Task: estimate the BLYP result for Cd₄MgS₃Se₃Zn (#6) (remark: doubtful: it includes the strain energy of another functional's geometry).
Answer: energy of mixing ΔE_mix (reference states: MgCd₄ZnSe₆ and MgCd₄ZnS₆, both in space group Pm) 6.338 meV atom⁻¹